Computed values

r2SCAN+rVV10 gives AuS [C2/m] (temperature: 300) a phonon thermal conductivity κph in the direction where it is highest, from the Boltzmann equation with r2SCAN at 300 K of 27.74 W m⁻¹ K⁻¹, a r2SCAN-BTE orientationally averaged lattice thermal conductivity at 300 K in the isotopically pure limit of 13.43 W m⁻¹ K⁻¹, a 4-phonon to total scattering rate ratio for heat-carrying modes (phonon BTE, r2SCAN, 300 K) of 11.9 %, a r2SCAN BTE mean free path Λ50 at 50% thermal conductivity accumulation at 300 K of 50.1 nm, a κL along a at 300 K (BTE, r2SCAN) of 2.70 W m⁻¹ K⁻¹ and a lattice contribution to the thermal conductivity along b at 300 K (Boltzmann transport, r2SCAN meta-GGA) of 27.74 W m⁻¹ K⁻¹.

r2SCAN+rVV10 gives ZnGa2SnP4 [Pc] a phonon thermal conductivity κph in the direction where it is highest, from the Boltzmann equation with r2SCAN at 300 K of 51.07 W m⁻¹ K⁻¹.

r2SCAN meta-GGA predicts that Rb5SnP3 [Pnma] (temperature: 300) has a phonon thermal conductivity κph in the direction where it is highest, from the Boltzmann equation with r2SCAN at 300 K of 0.42 W m⁻¹ K⁻¹, a r2SCAN-BTE orientationally averaged lattice thermal conductivity at 300 K in the isotopically pure limit of 0.37 W m⁻¹ K⁻¹, a 4-phonon to total scattering rate ratio for heat-carrying modes (phonon BTE, r2SCAN, 300 K) of 17.0 %, a r2SCAN BTE mean free path Λ50 at 50% thermal conductivity accumulation at 300 K of 6.5 nm, a κL along a at 300 K (BTE, r2SCAN) of 0.31 W m⁻¹ K⁻¹ and a lattice contribution to the thermal conductivity along b at 300 K (Boltzmann transport, r2SCAN meta-GGA) of 0.42 W m⁻¹ K⁻¹.

r2SCAN+rVV10 predicts that Mg5Te4S [I-4m2] has a phonon thermal conductivity κph in the direction where it is highest, from the Boltzmann equation with r2SCAN at 300 K of 8.63 W m⁻¹ K⁻¹.

r2SCAN meta-GGA predicts that SrCaCo2N2 [P-4m2] (temperature: 300) (remark: without scattering by spins) has a phonon thermal conductivity κph in the direction where it is highest, from the Boltzmann equation with r2SCAN at 300 K of 24.16 W m⁻¹ K⁻¹, a r2SCAN-BTE orientationally averaged lattice thermal conductivity at 300 K in the isotopically pure limit of 18.17 W m⁻¹ K⁻¹, a κL along a at 300 K (BTE, r2SCAN) of 24.16 W m⁻¹ K⁻¹, a lattice contribution to the thermal conductivity along b at 300 K (Boltzmann transport, r2SCAN meta-GGA) of 24.16 W m⁻¹ K⁻¹ and a κL,c(300 K) from DFT (r2SCAN) + phonon BTE of 5.77 W m⁻¹ K⁻¹.

r2SCAN meta-GGA gives Ag2ScIrO4 [P-31m] (temperature: 300, grain: 50) a phonon thermal conductivity κph in the direction where it is highest, from the Boltzmann equation with r2SCAN at 300 K of 9.16 W m⁻¹ K⁻¹, a r2SCAN-BTE orientationally averaged lattice thermal conductivity at 300 K in the isotopically pure limit of 7.42 W m⁻¹ K⁻¹, a 4-phonon to total scattering rate ratio for heat-carrying modes (phonon BTE, r2SCAN, 300 K) of 16.9 %, a r2SCAN BTE mean free path Λ50 at 50% thermal conductivity accumulation at 300 K of 45.4 nm, a κL along a at 300 K (BTE, r2SCAN) of 6.51 W m⁻¹ K⁻¹ and a lattice contribution to the thermal conductivity along b at 300 K (Boltzmann transport, r2SCAN meta-GGA) of 6.51 W m⁻¹ K⁻¹.

r2SCAN meta-GGA predicts that Mg5Al6O14 [P2/m] (temperature: 300) has a phonon thermal conductivity κph in the direction where it is highest, from the Boltzmann equation with r2SCAN at 300 K of 20.15 W m⁻¹ K⁻¹, a r2SCAN-BTE orientationally averaged lattice thermal conductivity at 300 K in the isotopically pure limit of 13.18 W m⁻¹ K⁻¹, a 4-phonon to total scattering rate ratio for heat-carrying modes (phonon BTE, r2SCAN, 300 K) of 6.1 %, a r2SCAN BTE mean free path Λ50 at 50% thermal conductivity accumulation at 300 K of 30.5 nm, a κL along a at 300 K (BTE, r2SCAN) of 9.64 W m⁻¹ K⁻¹ and a lattice contribution to the thermal conductivity along b at 300 K (Boltzmann transport, r2SCAN meta-GGA) of 20.15 W m⁻¹ K⁻¹.